| Formula | Symmetry | Case | Theory | Remark | Equilibrium activation energy for diffusion by the Sc vacancy mechanism, relative to its most stable site (Sc-rich limit) [eV] | Activation energy for Sc-vacancy-mediated diffusion at equilibrium under Al-rich conditions, referenced to the most stable site [eV] |
|---|---|---|---|---|---|---|
| cubic ScAl | #221 | Hf dissolved, chemical-potential range limited by precipitation of the pure elements or by vacancies forming spontaneously, without other compounds as competing phases | optB86b-vdW on r²SCAN geometries | the same calculation in r2SCAN missed its lab check; this route is in doubt | 3.40 | 1.83 |